compound  space group  case  theory  remark  result
ordered Ga0.625Al0.375Se0.75S0.25  P3m1  -  SevenNet-0+D3(BJ) (machine-learned potential)  -  bulk modulus 28 GPa
NbBiC2  P63mc  P = 1 GPa  PBE+D3(BJ)  doubtful: the gap is so narrow that the bands may be inverted  hole mass (harmonic mean over directions) 0.322 m_e
NbInS4  R-3m  -  PBEsol  -  density of states within about 0.2 eV of the Fermi level 0.472 states/eV per atom
ordered Rb0.5K0.5CaF3  Fm-3m  uniaxial strain ε = +1% along [001]  PBE  doubtful  hole mass (harmonic mean over directions) 3.825 m_e